lithium calcium silver bromide (LiCa2AgBr6) (space group R3, no. 146), in the LiCa2AgCl6 lattice / r2SCAN+D4 / static dielectric constant 7
Al2InP2As (space group P3m1, no. 156), +3% (10-10) biaxial strain / DFT (PBEsol) / volume 24 Å³/atom
In3P2As (space group Pmn2_1, no. 31) / r2SCAN meta-GGA / formation energy -0.4 eV/atom
antiperovskite Sr3SnO (space group Pm-3m) / OFR2 / volume 27 Å³/atom